Crystal  Space group  Case  Functional  Calculated largest eigenvalue gap in the neighborhood of the Fermi level [eV]  Calculated occupied-unoccupied gap [eV]
ordered GaTe₀.₂₅Se₀.₃₇₅S₀.₃₇₅  P1  neutral vacant Te site (site 2 of 2), 32-atom host supercell  HSE06+D3(BJ)  0.841  0.841